Task: estimate the DFT-HSE06 result for a neutral Pb self-interstitial (Pb_i) in shandite-type Pd3Pb2Se2 (28-atom cell, from the pure elements) (remark: doubtful: it includes the strain energy of another functional's geometry).
Answer: formation energy E_f 1.8 eV

Task: estimate the DFT-r2SCAN result for Na at the Ca position (Na_Ca) (next to 3 Ag, 6 P and 3 Zn) in Ca3Ag2Zn2P4 [P-3m1] (1 in 9).
Answer: cell parameter a 4.185 Å, unit cell dimension c 14.66 Å, ⟨dNN⟩ (dopant site, 12-fold coordination) 3.164 Å and change in average atomic volume -0.264 %

Q: What does HSEsol give for HfWS4(100) surface [P21] (11.3 Å film)?
A: The E_vac − E_CBM is 5.1 eV.

Q: What does WC give for HfTe2Cl2(001) surface [C2/m] (12.9 Å film)?
A: The E_vac − E_VBM is 5.1 eV.